compound  space group  system  theory  remark  result
Cu3Au-type Pt₃Mn  -  -  PET-OMat-S (machine-learned potential)  -  lowest optical phonon at the zone centre (negative if imaginary) 112.4 cm⁻¹
Ge₂Si₅C₅  Cm  at a pressure of 12 GPa  r2SCAN meta-GGA  doubtful: the cells may differ in a second way, such as a distortion that only some of them made, so their differences needn't come from the stated change  lattice constant a 17.63 Å; lattice constant b 2.588 Å; lattice constant c 6.413 Å; density 3.991 g/cm³; shortest distance from Si to its first shell of neighbours 1.788 Å; longest distance from Si to its first shell of neighbours 2.588 Å
Ga₂Pd₃Sb₂  C2/m  in the unit cell of Ni₃Ga₂Sb₂  GGA-PBE  -  mean distance to the nearest neighbour 2.453 Å; mean distance from the Pd site to its first shell of neighbours 2.646 Å
Sn₄NiCo₃  R3  -  rSCAN  -  density of states within about 0.2 eV of the Fermi level 0.462 states/eV per atom